| formula | space group | method | computed Kane energy of the transition across the least direct gap [eV] |
|---|---|---|---|
| NbTaAg2O6 | R3 | DFT (r2SCAN) | 0.27 |